1. low-density a-InGaZnO4 model with ρ = 5.53 g·cm⁻³, O atom (bonded to 4 In; 3.05 Å from the defect) at an O vacancy holding one H (charge -1; as H on metal; the missing O was bonded to 2 In, 1 Ga and 1 Zn; nearest metals Zn at 1.9 Å, Ga at 2.0 Å, In at 2.6 Å, In at 2.8 Å and Ga at 3.2 Å): HSE06 on r2SCAN geometries (remark: such values missed their lab check; a learned potential made the glass; metals trap two of the electrons, and in HSE06 such forms are almost never as stable as charge +1) C_Q (e²qQ/h) of ¹⁷O 1.91 MHz